| formula | system | theory | remark | interface-averaged electron Schottky barrier in the up-polarized state minus that in the down-polarized state [eV] |
|---|---|---|---|---|
| a shorted capacitor of wurtzite AlN (0001) between Ti-ended TiN(111) electrodes | 8 cation planes thick, rock-salt TiN strained to fit the film, abrupt single-domain model, with 1/3 N removed for each outermost cation at its top interface | TASK on r²SCAN+rVV10 geometries | not checked against measurements; sensitive to spin | 0.13 |